Within DFT-PBEsol, La₂Pt₂Al (No. 71) (remark: without LO-TO splitting) is found to have a highest-frequency Γ mode without LO–TO splitting of 291 1/cm. Within MACE-MPA-0 (machine-learned potential), Cr₂WNi₉ (No. 164) is found to have an incompressibility of 199 GPa. VO (P4/nmm) was studied in DFT-PBEsol, where its incompressibility equals 246 GPa. TiPt2Se4Te2 (P-3m1) was studied in rVV10, where its DOS within ~0.2 eV of EF equals 0.404 states/eV per atom, its electron spin polarization in an energy window around EF equals 50.46 %, its shear modulus (VRH average) equals 25.22 GPa, its Young's modulus (Voigt–Reuss–Hill average) equals 64.46 GPa, its elastic stiffness c11 equals 120.7 GPa and its elastic stiffness c12 equals 40.92 GPa.